Calculated properties

| Crystal | Space group | Method | Depth of the other spin channel's band edge below the valence band maximum [eV] | Width of the fully spin-polarized energy window above the CBM [eV] |
|---|---|---|---|---|
| MgMn₅CrP₆O₂₄ | P1 | r²SCAN+U | 0.07 | 0.02 |
| MnPtSbO6 | Pc | r²SCAN+U | 0.46 | 0.73 |
| Co₃Yb₂O₈ | C2 | r²SCAN+U | 0.12 | 1.03 |
| V₄ZnCu₃O₁₄ | P1 | r²SCAN+U | 0.09 | 0.05 |
| PuK₆O₆ | R3̄ | r²SCAN+U | 1.07 | 0.74 |
| Rb4Ce3BiTe8 | R-3m | r²SCAN+rVV10 | 0.86 | 0.25 |
| MoBe₂KF₈ | R3̄ | r²SCAN+U | 1.79 | 0.16 |
| PaKRbCl₆ | P3̄1c | r²SCAN+rVV10 | 3.17 | 0.34 |
| RuMnLaCaO₆ | Pc | r²SCAN+U | 0.87 | 2.04 |
| Cs₄PaO₁₁C₃ | C2/c | r2SCAN | 0.11 | 3.61 |
| Gd2V2O7 | Fd-3m | r²SCAN+U | 1.25 | 1.03 |
| CsLi2CeCl6 | R-3 | r²SCAN+U | 2.25 | 0.82 |